r2SCAN with HSE06 band edges gives an interstitial H atom in monoclinic Al3GaN4 (Pm) (under the most favorable growth conditions for the defect) a ΔH_f (E_F = E_VBM + E_g/2) of 2.33 eV.

r2SCAN meta-GGA predicts that the (100) surface of YOF (Pnma) (ending in O over Y, from the bulk band edges) has an IP of 5.87 eV.

r2SCAN with HSE06 band edges predicts that antisite S on the Zn sublattice in cubic spinel zinc aluminum sulfide (under the most favorable growth conditions for the defect) has an E_form at the VBM (q = +2) of 0.34 eV, an E_form at the VBM (q = +1) of 1.00 eV, an E_form at the VBM (q = 0) of 1.88 eV, an E_form at the VBM (q = -1) of 3.97 eV and an E_form at the VBM (q = -2) of 6.53 eV.

r2SCAN with HSE06 band edges predicts that a Zr-for-In substitution in CrVO4-type indium orthophosphate (Cmcm) (remark: further charges may be stable) has a (0/+1) defect level above the top of the valence band of 3.58 eV and a (0/+1) defect level below the bottom of the conduction band of 0.88 eV.

r2SCAN meta-GGA gives a (0001)-oriented surface of hexagonal MnHfGe (P-62m) (outermost layer Hf3Ge, subsurface Mn3Ge2) an electron work function of 4.00 eV.

r2SCAN with HSE06 band edges gives an Y-for-C substitution in 4H-carborundum (P63mc) (2a (0, 0, 0.19)) (remark: further charges may be stable) a zero-phonon line for hole capture in charge state -1 of 2.61 eV, a relaxation energy for hole capture in charge state -1 of 0.26 eV, an avg. phonon energy (h⁺ capture at q = -1) of 73 meV, a lower bound on the HR factor for hole capture at charge -1 of 3.6, a classical barrier for nonradiative hole capture in charge state -1 of 5.29 eV and a photoluminescence peak energy for radiative recombination of a valence-band hole with the defect in charge state -1 of 2.35 eV.

r2SCAN+rVV10 gives SrPb3I8 (R-3m) a theoretical monolayer band gap of 3.14 eV, a theoretical monolayer direct band gap of 3.53 eV and a theoretical single-layer band gap including spin-orbit interaction of 2.39 eV.

r2SCAN meta-GGA gives a (001)-oriented surface of tetragonal ZnPd3Sc4 (P4/mmm) (outermost layer Zn, subsurface Sc) an electron work function of 4.06 eV.

r2SCAN meta-GGA predicts that a (110)-oriented surface of cubic Tc7U4Ge6 (Im-3m) (outermost layer a half-occupied layer of Tc, subsurface 2 Ge and, on the other side, outermost layer a half-occupied layer of Tc, subsurface U2TcGe2) has an averaged surface energy E_surf of 2.01 J m-2 and an azimuthally averaged mean surface stress (tensile > 0) of 1.0 N/m.

r2SCAN meta-GGA gives a (10-10)-oriented surface of hexagonal InLu2 (P63/mmc) (outermost layer a half-occupied layer of Lu, subsurface LuIn) a mean of the two principal surface stresses (tension positive) of 0.7 N/m.

HSE06 hybrid DFT predicts that a Br-for-Se substitution in triclinic Mo2RuSe4 (P-1) (2i site at (0.28, 0.79, 0.78)) has a (0/+1) defect level above the top of the valence band of 0.88 eV and a (0/+1) defect level below the bottom of the conduction band of 0.03 eV.

r2SCAN meta-GGA predicts that a (101)-oriented surface of orthorhombic Y3Gd5O12 (I212121) (outermost layer GdO2, subsurface Y2O, from the bulk band edges) has an electron affinity of 0.91 eV.